DFT results

Task: estimate the ωB97X-D3(BJ) result for the gas-phase addition pathway from RuOF4 + HI to Ru(OH)F4I (remark: spin-contaminated).
Answer: Hirshfeld charge on the Ru in the product 0.83 e